Simulation summary

At the r2SCAN+rVV10 level, a free-standing (112) slab of tetragonal (P42/nmc) ZrO2 with 8 cation layers (indexed in a 3.6 × 3.6 × 5.2 Å basis, double-sided HCl adsorption, 1 per side per 37 Å² cell) (remark: not checked against measurements; it may have no barrier to the lower form; sensitive to the arrangement of H; only metastable) shows a relative change in interlayer spacing from the bulk value for cation layers 7 and 8 (layer 1 at the face with the higher vacuum level) of -7.3 %.
At the r2SCAN+rVV10 level, a freestanding (011)-oriented nonpolar Pbcn Hf0.5Zr0.5O2 thin film with a thickness of 12 cation layers (hkl relative to a 4.9 Å × 5.7 Å × 5.2 Å cell, alternating Hf and Zr cation planes, unpassivated) (remark: this method missed its lab check) shows a relative change in interlayer spacing from the bulk value for cation layers 7 and 8 (layer 1 at the face with the higher vacuum level) of -1.0 %, a relative change in interlayer spacing from the bulk value for cation layers 8 and 9 (layer 1 at the face with the higher vacuum level) of -2.2 %, a relative change in interlayer spacing from the bulk value for cation layers 9 and 10 (layer 1 at the face with the higher vacuum level) of 4.2 %, a relative change in interlayer spacing from the bulk value for cation layers 10 and 11 (layer 1 at the face with the higher vacuum level) of 0.8 % and a relative change in interlayer spacing from the bulk value for cation layers 11 and 12 (layer 1 at the face with the higher vacuum level) of -18.6 %.